DFT results

* reaction Ni(dmap)2* → Ni(CH3N(CH3)CH2C(CH3)O)(dmap)* + H* on Al-terminated NiAl(100), dmap: 1-dimethylamino-2-propoxide: r²SCAN+rVV10//rev-vdW-DF2 (remark: this method puts whole depositions too far uphill; a bond is so stretched that an adsorbate may be little more than its pieces; close to its periodic image, so may depend on the cell's size) ΔE of reaction with adsorbates at infinite separation 0.02 eV
* reaction Al(CH3CH(CH2)CH3)* → Al* + CH3CH(CH2)CH3* on RuAl(110): non-spin-polarized r²SCAN+rVV10//rev-vdW-DF2 in VASP (remark: the same calculation in rev-vdW-DF2 missed its lab check; these minima needn't be the lowest) forward reaction barrier relative to the local minimum directly before the TS 0.572 eV, transition-state energy relative to the local minimum just after it on the reaction path 0.373 eV
* copper (Cu) (Fm-3m, #225), substitutional Co-P pair (both on Cu sites), 108-site supercell, pair separation 3.59 Å, lattice-site separation 3.57 Å, 4 common host neighbors: r2SCAN meta-GGA (remark: a lower filling of the d orbitals may be missing) atomic magnetic moment of cobalt 1.89 μB, atomic magnetic moment of phosphorus 0.00 μB
* polar orthorhombic (Pca21) Hf0.5Zr0.5O2 with Lu on 6.25% of the cation sites and compensating vacancies on 1.56% of the O sites, (111) film at 0% biaxial strain, one quasi-random Hf15Zr15Lu2O63 cell, uniform polarization reversal through the tetragonal structure: r2SCAN meta-GGA (remark: not checked against measurements; probably an upper bound) polarization switching barrier 47.9 meV per formula unit
* amorphous multicomponent oxide with In, Ga and Zn cations in a mole ratio of 5:1:6, Zn atom (neighbours O at 1.90, 1.97, 1.99 and 2.09 Å; nearest metal Ga at 2.93 Å; 3.14 Å from the defect) at interstitial H (charge +1; as a hydroxyl; nearest metals Zn at 2.4 Å, Ga at 2.6 Å, Zn at 2.6 Å, Zn at 2.7 Å and In at 2.8 Å): r2SCAN meta-GGA (remark: not checked against measurements; a learned potential made the glass; without the cell's charged background, about 0.2 eV higher per unit of positive charge; with the core hole its sign may differ) initial-state ΔBE(Zn 1s) vs. the Zn mean in the defect-free film 0.46 eV, initial-state chemical shift of the Zn 1s XPS binding energy from the same atom's defect-free value 0.43 eV
* crystalline InGaZnO4 (R3m) containing 7.7×10²⁰ cm⁻³ of substitutional B on 6.25% of the Zn positions, Ga/Zn layer-ordered crystal, periodic neutral dopants on Cs sites, pristine r2SCAN cell, no SOC: LAK on r²SCAN geometries (remark: not checked against measurements; another form is close in energy, and other methods may prefer it) Fermi level relative to the conduction band minimum of the undoped host at the same electron concentration with a jellium background 0.973 eV
* amorphous gallium zinc oxide with an atomic Ga:Zn ratio of 5:1, O atom (bonded to 2 Ga and 1 Zn; 3.21 Å from the defect) (the higher in coupling of 2 such) at an O vacancy holding one H (charge -1; as H on metal; the missing O was bonded to 3 Ga; nearest metals Ga at 1.6 Å, Ga at 1.7 Å, Ga at 2.1 Å, Ga at 3.2 Å and Ga at 3.6 Å): HSE06 on r²SCAN geometries (remark: such values missed their lab check; a learned potential made the glass; metals trap two of the electrons; the sign means little, as η is near 1) ¹⁷O C_Q 5.54 MHz
* monoclinic hafnium dioxide, F_i-S_O complex, charge 0, spin 1/2, on the O site with 3 Hf at a mean 2.08 Å, about C1 symmetry, nucleus: Hf with 7 O at 2.10 to 2.25 Å and 1 S at 2.55 Å, 2.55 Å from the atom with the most spin: HSE06 hybrid DFT (remark: this charge is never the stable one) Voronoi spin population of the atom -0.002 electrons, Nd↑ − Nd↓ in the atom's PAW sphere -0.002 electrons